Calculated properties

| compound | space group | system | method | density of states N(E) averaged over approximately EF ± 0.4 eV [states/eV per atom] |
|---|---|---|---|---|
| Nb14PtSn | Cmmm | Zr substituting for Nb (site 6 of 6), 7.14% Zr | LDA | 1.074 |
| Y2Ir4GeSi3 | P-4m2, No. 115 | neutral iridium vacancy (V_Ir) (site 1 of 3), supercell of 30 atoms | r²SCAN | 0.460 |